Calculated properties

Within LAK on r2SCAN geometries, an O atom (bonded to 1 Ga and 3 Zn at 1.80 to 2.06 Å) in amorphous indium gallium zinc oxide with an atomic ratio of In:Ga:Zn = 2:1:2 (defect-free, quenched sample 1) (remark: such values missed their lab check; a learned potential made the glass; the sign means little, as η is near 1) is found to have an electric quadrupole coupling constant C_Q of the O-17 nucleus of 2.55 MHz.
Within HSE06 on r2SCAN geometries, an O atom (bonded to 1 In and 2 Ga; to 2 In and 2 Ga without the defect; 2.60 Å from the defect) at an O vacancy holding one H (charge +1; as H on metal; the missing O was bonded to 2 In, 1 Ga and 1 Zn; nearest metals In at 2.1 Å, In at 2.2 Å, Ga at 2.2 Å, Zn at 2.6 Å and Zn at 3.6 Å) in amorphous indium gallium zinc oxide with an atomic ratio of In:Ga:Zn = 1:3:2 (remark: such values missed their lab check; a learned potential made the glass) is found to have an electric quadrupole coupling constant C_Q of the O-17 nucleus of 5.81 MHz.
An O atom (bonded to 1 In, 1 Ga and 2 Zn; 2.56 Å from the defect) at an O vacancy (charge 0; the missing O was bonded to 1 In and 2 Ga; nearest metals Ga at 1.4 Å, Ga at 1.7 Å, In at 2.3 Å, Ga at 3.5 Å and Zn at 3.6 Å) in amorphous indium gallium zinc oxide with an atomic ratio of In:Ga:Zn = 2:3:1 was studied in HSE06 on r2SCAN geometries (remark: such values missed their lab check; a learned potential made the glass), where its electric quadrupole coupling constant C_Q of the O-17 nucleus equals 3.35 MHz.
An O atom (bonded to 1 In, 1 Ga and 1 Zn; 3.49 Å from the defect) at an O vacancy holding one H (charge +1; as H on metal; the missing O was bonded to 1 Ga and 2 Zn; nearest metals Zn at 1.8 Å, Zn at 2.6 Å, Ga at 3.5 Å, Zn at 3.6 Å and Zn at 3.6 Å) in amorphous InGaZnO4 was studied in r2SCAN (remark: such values missed their lab check; a learned potential made the glass; includes a lasting rearrangement of the glass), where its electric quadrupole coupling constant C_Q of the O-17 nucleus equals 5.04 MHz and its EFG asymmetry parameter η equals 0.39.
An O atom (bonded to 2 In and 2 Zn; to 3 In and 1 Zn without the defect; 3.01 Å from the defect) at an O vacancy holding one H (charge -1; as H on metal; the missing O was bonded to 3 In and 1 Zn; nearest metals In at 1.8 Å, In at 2.0 Å, Zn at 2.1 Å, In at 3.2 Å and In at 3.4 Å) in non-crystalline In-Zn oxide of metal composition In:Zn = 2:1 was studied in HSE06 on r2SCAN geometries (remark: such values missed their lab check; a learned potential made the glass; it may ionize in a larger cell; metals trap two of the electrons, and in HSE06 such forms are almost never as stable as charge +1; includes a lasting rearrangement of the glass), where its electric quadrupole coupling constant C_Q of the O-17 nucleus equals 3.74 MHz.
Within LAK on r2SCAN geometries, an O atom (bonded to 3 Ga; 2.64 Å from the defect) at an O vacancy (charge 0; the missing O was bonded to 3 Ga; nearest metals Ga at 1.4 Å, Ga at 1.6 Å, Ga at 2.3 Å, Ga at 3.4 Å and Zn at 3.4 Å) in non-crystalline Ga-Zn oxide of metal composition Ga:Zn = 2:1 (remark: such values missed their lab check; a learned potential made the glass) is found to have an electric quadrupole coupling constant C_Q of the O-17 nucleus of 4.68 MHz.
Within r2SCAN, an O atom (bonded to 4 Ga; 3.35 Å from the defect) at an O vacancy holding one H (charge +1; as H on metal; the missing O was bonded to 3 Ga; nearest metals Ga at 1.7 Å, Ga at 2.5 Å, Ga at 2.6 Å, Ga at 3.6 Å and Ga at 3.6 Å) in amorphous Ga2O3 (remark: such values missed their lab check; a learned potential made the glass; includes a lasting rearrangement of the glass) is found to have an electric quadrupole coupling constant C_Q of the O-17 nucleus of 2.77 MHz and an EFG asymmetry parameter η of 0.71.
Within HSE06 on r2SCAN geometries, an O atom (bonded to 2 In, 1 Ga and 1 Zn at 1.94 to 2.34 Å) in amorphous indium gallium zinc oxide with an atomic ratio of In:Ga:Zn = 2:2:1 (defect-free, quenched sample 1) (remark: such values missed their lab check; a learned potential made the glass; the sign means little, as η is near 1) is found to have an electric quadrupole coupling constant C_Q of the O-17 nucleus of 3.69 MHz.
An O atom (bonded to 4 Zn; 3.95 Å from the defect) at an O vacancy (charge +2; the missing O was bonded to 1 In and 3 Zn; nearest metals In at 2.0 Å, Zn at 2.4 Å, Zn at 2.4 Å, Zn at 2.5 Å and Zn at 3.1 Å) in amorphous In-Ga-Zn oxide (In:Ga:Zn = 1:1:4) was studied in LAK on r2SCAN geometries (remark: such values missed their lab check; a learned potential made the glass), where its electric quadrupole coupling constant C_Q of the O-17 nucleus equals -1.95 MHz.
An O atom (bonded to 4 In at 2.06 to 2.26 Å) in amorphous In2O3 (defect-free, quenched sample 2) was studied in r2SCAN with semicore states (remark: such values missed their lab check; a learned potential made the glass), where its electric quadrupole coupling constant C_Q of the O-17 nucleus equals -3.41 MHz.
An O atom (bonded to 3 In and 1 Ga; 2.54 Å from the defect) at an O vacancy holding one H (charge +1; as H on metal; the missing O was bonded to 2 In and 1 Ga; nearest metals In at 2.0 Å, In at 2.2 Å, Ga at 2.9 Å, In at 3.3 Å and In at 3.9 Å) in amorphous indium gallium zinc oxide with an atomic ratio of In:Ga:Zn = 4:1:1 was studied in HSE06 on r2SCAN geometries (remark: such values missed their lab check; a learned potential made the glass; includes a lasting rearrangement of the glass), where its electric quadrupole coupling constant C_Q of the O-17 nucleus equals 2.34 MHz.
Within HSE06 on r2SCAN geometries, an O atom (bonded to 4 In; 2.87 Å from the defect) at interstitial H (charge -1; as H on metal; nearest metals Zn at 1.6 Å, Zn at 1.7 Å, Zn at 2.9 Å, In at 2.9 Å and Ga at 3.0 Å) in amorphous indium gallium zinc oxide with an atomic ratio of In:Ga:Zn = 5:1:3 (remark: such values missed their lab check; a learned potential made the glass; usually not the lowest form at this charge; the sign means little, as η is near 1) is found to have an electric quadrupole coupling constant C_Q of the O-17 nucleus of -1.46 MHz.
An O atom (bonded to 3 Zn; 2.76 Å from the defect) at interstitial H (charge +1; as a hydroxyl; nearest metals Zn at 2.3 Å, In at 2.5 Å, Zn at 2.6 Å, In at 2.7 Å and Zn at 3.2 Å) in amorphous indium gallium zinc oxide with an atomic ratio of In:Ga:Zn = 1:1:2 was studied in r2SCAN (remark: such values missed their lab check; a learned potential made the glass), where its electric quadrupole coupling constant C_Q of the O-17 nucleus equals 4.04 MHz and its EFG asymmetry parameter η equals 0.04.
Within r2SCAN, an O atom (bonded to 1 Ga and 2 Zn; 3.21 Å from the defect) at interstitial H (charge +1; as a hydroxyl; nearest metals Zn at 2.4 Å, Zn at 2.5 Å, Zn at 2.5 Å, Zn at 2.6 Å and Ga at 2.8 Å) in amorphous indium gallium zinc oxide with an atomic ratio of In:Ga:Zn = 1:3:6 (remark: such values missed their lab check; a learned potential made the glass) is found to have an electric quadrupole coupling constant C_Q of the O-17 nucleus of 5.07 MHz and an EFG asymmetry parameter η of 0.42.
An O atom (bonded to 3 In and 1 Ga; 3.77 Å from the defect) at interstitial H (charge +1; as a hydroxyl; nearest metals Ga at 2.5 Å, In at 2.6 Å, In at 2.6 Å, Zn at 2.8 Å and In at 2.9 Å) in amorphous indium gallium zinc oxide with an atomic ratio of In:Ga:Zn = 2:1:1 was studied in LAK on r2SCAN geometries (remark: such values missed their lab check; a learned potential made the glass), where its electric quadrupole coupling constant C_Q of the O-17 nucleus equals 2.43 MHz.
Within r2SCAN with semicore states, an O atom (bonded to 4 In at 2.09 to 2.28 Å) in non-crystalline In-Ga oxide of metal composition In:Ga = 2:1 (defect-free, quenched sample 1) (remark: such values missed their lab check; a learned potential made the glass) is found to have an electric quadrupole coupling constant C_Q of the O-17 nucleus of 1.97 MHz.
An O atom (bonded to 1 In, 1 Ga and 2 Zn at 1.85 to 2.33 Å) in amorphous indium gallium zinc oxide with an atomic ratio of In:Ga:Zn = 5:1:6 (defect-free, quenched sample 3) was studied in LAK on r2SCAN geometries (remark: such values missed their lab check; a learned potential made the glass), where its electric quadrupole coupling constant C_Q of the O-17 nucleus equals -2.09 MHz.
Within LAK on r2SCAN geometries, an O atom (bonded to 1 Ga and 3 Zn; 3.26 Å from the defect) at interstitial H (charge +1; as a hydroxyl; nearest metals Zn at 2.3 Å, Zn at 2.4 Å, In at 2.7 Å, In at 2.8 Å and Ga at 2.9 Å) in amorphous In-Ga-Zn oxide (In:Ga:Zn = 4:2:3) (remark: such values missed their lab check; a learned potential made the glass; the structure isn't a minimum in HSE06; includes a lasting rearrangement of the glass) is found to have an electric quadrupole coupling constant C_Q of the O-17 nucleus of 3.27 MHz.
An O atom (bonded to 1 Ga and 2 Zn at 1.83 to 1.97 Å) in amorphous Ga-Zn oxide (Ga:Zn = 1:2) (defect-free, quenched sample 1) was studied in LAK on r2SCAN geometries (remark: such values missed their lab check; a learned potential made the glass), where its electric quadrupole coupling constant C_Q of the O-17 nucleus equals 3.55 MHz.
An O atom (bonded to 2 In and 2 Zn; 3.21 Å from the defect) at an O vacancy (charge +2; the missing O was bonded to 3 In and 1 Zn; nearest metals In at 2.4 Å, In at 2.4 Å, In at 2.4 Å, Zn at 2.9 Å and In at 3.2 Å) in amorphous indium gallium zinc oxide with an atomic ratio of In:Ga:Zn = 3:1:2 was studied in LAK on r2SCAN geometries (remark: such values missed their lab check; a learned potential made the glass), where its electric quadrupole coupling constant C_Q of the O-17 nucleus equals -2.07 MHz.
Within LAK on r2SCAN geometries, an O atom (bonded to 3 In; 3.85 Å from the defect) at interstitial H (charge +1; as a hydroxyl; nearest metals In at 2.5 Å, In at 2.7 Å, In at 2.8 Å, In at 2.8 Å and In at 2.9 Å) in non-crystalline In-Zn oxide of metal composition In:Zn = 5:1 (remark: such values missed their lab check; a learned potential made the glass) is found to have an electric quadrupole coupling constant C_Q of the O-17 nucleus of 4.71 MHz.
Within LAK on r2SCAN geometries, an O atom (bonded to 1 In, 2 Ga and 1 Zn; to 1 In and 2 Ga without the defect; 3.03 Å from the defect) at an O vacancy holding two H (charge +2; as one H on metal and a hydroxyl; the missing O was bonded to 2 In and 1 Zn; nearest metals In at 1.9 Å, Zn at 2.3 Å, In at 2.6 Å, Ga at 2.9 Å and Ga at 3.3 Å) in amorphous indium gallium zinc oxide with an atomic ratio of In:Ga:Zn = 3:2:1 (remark: such values missed their lab check; a learned potential made the glass) is found to have an electric quadrupole coupling constant C_Q of the O-17 nucleus of 2.47 MHz.
An O atom (bonded to 1 In and 2 Ga at 1.83 to 2.29 Å) in amorphous indium gallium zinc oxide with an atomic ratio of In:Ga:Zn = 1:2:1 (defect-free, quenched sample 3) was studied in r2SCAN (remark: such values missed their lab check; a learned potential made the glass), where its electric quadrupole coupling constant C_Q of the O-17 nucleus equals 5.03 MHz and its EFG asymmetry parameter η equals 0.57.
An O atom (bonded to 3 In and 1 Ga; 3.22 Å from the defect) at an O vacancy (charge 0; the missing O was bonded to 3 In and 1 Ga; nearest metals Ga at 1.6 Å, In at 1.9 Å, In at 2.4 Å, In at 2.5 Å and In at 3.7 Å) in non-crystalline In-Ga oxide of metal composition In:Ga = 3:1 was studied in LAK on r2SCAN geometries (remark: such values missed their lab check; a learned potential made the glass), where its electric quadrupole coupling constant C_Q of the O-17 nucleus equals -2.28 MHz.